{"formula": "low-density a-InGaZnO4 (ρ = 5.53 g/cm³)", "case": "O atom (bonded to 3 In; to 3 In and 1 Zn without the defect; 2.47 Å from the defect) at an O vacancy holding one H (charge -1; as H on metal; the missing O was bonded to 4 In; nearest metals In at 1.9 Å, In at 2.0 Å, In at 2.5 Å, In at 2.7 Å and Ga at 3.6 Å)", "xc": "r²SCAN", "remark": "not checked against measurements; a learned potential made the glass; metals trap two of the electrons, and in HSE06 such forms are almost never as stable as charge +1; includes a lasting rearrangement of the glass; without the cell's charged background, about 0.2 eV higher per unit of positive charge; with the core hole its sign may differ", "initial-state O 1s binding energy relative to the average for oxygen in the defect-free film [eV]": -0.34, "initial-state O 1s core-level binding energy shift relative to the same atom in the defect-free structure [eV]": 0.02}
{"formula": "the aqueous conversion of [YF(OH)(H2O)6]⁺ (dodecahedral, singlet) to [YF(OH)(H2O)4]⁺ (octahedral, singlet)", "case": "balanced by liquid water", "xc": "ωB97M-V/SMD//B3LYP-D4 with no outer waters", "remark": "not checked against measurements", "ΔG° at 25 °C [kJ mol⁻¹]": 0.6}
{"formula": "freestanding (011)-oriented monoclinic HfO2 (P21/c) thin film with a thickness of 8 cation layers", "case": "surface excess of 3 O per 37 Å² on each side, as peroxo species", "xc": "r²SCAN+rVV10", "remark": "not checked against measurements", "⟨d_bond⟩ in cation layer 1 from the higher-E_vac face [angstrom]": 2.120, "⟨d_bond⟩ in cation layer 2 from the higher-E_vac face [angstrom]": 2.121, "⟨d_bond⟩ in cation layer 3 from the higher-E_vac face [angstrom]": 2.128, "⟨d_bond⟩ in cation layer 4 from the higher-E_vac face [angstrom]": 2.125, "⟨d_bond⟩ in cation layer 5 from the higher-E_vac face [angstrom]": 2.124, "⟨d_bond⟩ in cation layer 6 from the higher-E_vac face [angstrom]": 2.133}
{"formula": "C2H4 adsorbed on Si-terminated ZrSi2(021) (axes c < a < b)", "xc": "rev-vdW-DF2", "shortest C–Si bond length between adsorbate and surface [angstrom]": 1.99, "max. C-H bond length (adsorbate) [angstrom]": 1.12, "d(C–C) in the adsorbate [angstrom]": 1.57}
{"formula": "Nb", "sg": "No. 229", "case": "freestanding 0.75-nm-diameter nanowire oriented along the [111] direction, periodic cell of 7 atoms, current parallel to the wire, at 300 K", "xc": "RPBE on rescaled r²SCAN geometries", "remark": "not checked against measurements", "conductance in the ballistic limit [G₀]": 8.92, "Sharvin conductance per unit cross section G_Sh/A [×10¹⁵ S/m²]": 1.53, "Sharvin conductance per unit area relative to the bulk value": 0.835, "σ/σ_bulk (same constant τ)": 0.771, "majority-spin ballistic conductance fraction G_maj/(G_maj + G_min) [%]": 50}
{"formula": "the reaction Ti(N(CH3)2)2(NH)* → Ti(N(CH3)2)(NH)* + N(CH3)2* on N/Ti-terminated TiN(100)", "xc": "rev-vdW-DF2", "remark": "this method missed its lab check", "reaction barrier measured from the adsorbed reactant [eV]": 1.84}
{"formula": "Al-terminated Al3Ti(110) surface with one Al atom at 4.0 Å depth replaced by Mg", "xc": "r²SCAN+rVV10 on rescaled rev-vdW-DF2 geometries", "remark": "the same calculation in rev-vdW-DF2 missed its lab check on pure metals", "Mg_Al defect formation energy with chemical potentials from solid Mg and solid Al [eV]": 1.12}
{"formula": "ionizing collision of an electron with a free TaO2Cl molecule producing TaO2 + Cl⁺ + 2e", "xc": "CCSD(T)//ωB97X-D3(BJ)", "remark": "not checked against measurements", "thermodynamic threshold (T = 0 K) [eV]": 17.44}
{"formula": "amorphous SiO2 with 4.1 OH/nm²", "case": "reaction O-H* + Mo(MeCp)(CO)2(NO) → O-Mo(CO)2(NO)* + MeCpH (Mo(MeCp)(CO)2(NO) = dicarbonyl(methylcyclopentadienyl)(nitrosyl)molybdenum), 1.45 nm² supercell", "xc": "HSE06-D3(BJ)//r²SCAN+rVV10", "remark": "r2SCAN+rVV10 missed its lab check on barriers; one patch of a glass that a learned potential made; the slab has a lower form", "energy barrier with respect to the adsorbed state [eV]": 1.87, "E_TS relative to the separated reactants [eV]": 0.54}
{"formula": "the gas-phase ligand exchange ScCl3 + SiH(CH3)3 → ScHCl2 + SiCl(CH3)3", "xc": "collision-limit rate theory on CCSD(T)//ωB97X-D3(BJ)", "remark": "not checked against measurements; no saddle was found, and the real rate may be far lower", "log10 rate constant (upper bound, cm3 molecule-1 s-1, 100 °C, high-P limit)": -24.6, "log10 rate constant (upper bound, cm3 molecule-1 s-1, 200 °C, high-P limit)": -21.2, "log10 rate constant (upper bound, cm3 molecule-1 s-1, 300 °C, high-P limit)": -18.9, "log10 rate constant (upper bound, cm3 molecule-1 s-1, 400 °C, high-P limit)": -17.3}
{"formula": "bare W(110)", "case": "Mo(C6H6)2 adsorbed on a full inhibitor layer of butanethiol (bound by BuSH → C4H9* + S* + ½ H2; 2.7 per nm²), less one molecule per cell,, 1.48 nm² cell, gas at 10 Pa", "xc": "transition-state theory on r²SCAN+rVV10", "remark": "not checked against measurements; a structure isn't fully relaxed; the inhibitors move aside, over an unknown barrier; with estimated vibrations", "log10 θ_eq of the intact molecule at 250 °C, neglecting reactions": 0.0}
{"formula": "aqueous cleavage of the Si-C bond of Si(OH)2-CH2 in the ring Si(OH)2CH2(SiH2CH2)2 (a cluster model of SiC or SiCO) by F⁻", "case": "3 additional explicit water molecules, 1 M etchant, associative mechanism", "xc": "PBE0-D3(BJ)/SMD//B3LYP-D4", "remark": "this method missed its lab check", "largest free energy barrier at 25 °C measured from the reactants or any preceding minimum [kJ mol⁻¹]": 147.4, "decadic logarithm of the Eyring–Polanyi rate per bond in s⁻¹ at 25 °C with etchant at 1 mol dm⁻³": -13.0}
{"formula": "Mo", "sg": "No. 229", "case": "CTB on (112)", "xc": "LDA on r²SCAN geometries", "remark": "not checked against measurements", "fault energy per unit area [mJ/m²]": 581}
{"formula": "Au2HfAl", "sg": "Fm-3m", "xc": "RPBE + Boltzmann transport with electron-phonon scattering", "remark": "the same calculation in r2SCAN missed its lab check on Hall coefficients for a constant mean free path; the lattice has imaginary phonons at 295 K in one or more functionals", "normal Hall coefficient at 295 K (low field, negative for n-type conduction) [×10⁻¹⁰ m³/C]": -3.94, "295 K carrier Hall mobility (phonon scattering only) [cm²/Vs]": 13}
{"formula": "Mo(H2O)N/β-Mo2N(001) (mixed Mo/N termination)", "xc": "r²SCAN+rVV10//rev-vdW-DF2", "remark": "the same calculation in rev-vdW-DF2 missed its lab check", "reaction energy to form it from solid molybdenum and gaseous NH3, H2O and H2 [eV]": 0.22}
{"formula": "free-standing θ-Al2O3(001) slab (C2/m) with 6 cation layers", "case": "indexed using lattice parameters 11.8, 2.9 and 5.6 Å, 2×1 simulation cell, 5 H2O per 34 Å² added to each of the two surfaces", "xc": "r²SCAN+rVV10", "remark": "not checked against measurements", "average bond length d_avg of surface O coordinated to 3 metal atoms [angstrom]": 1.79, "average Bader charge on surface O atoms bonded to 3 cations [e]": -1.66, "average bond length d_avg of surface O coordinated to 4 metal atoms [angstrom]": 1.93, "average Bader charge on surface O atoms bonded to 4 cations [e]": -1.68, "mean surface M–(μ_1-OH) distance [angstrom]": 1.74, "mean Bader charge q_B of surface OH ligands bound to 1 metal centre [e]": -0.80}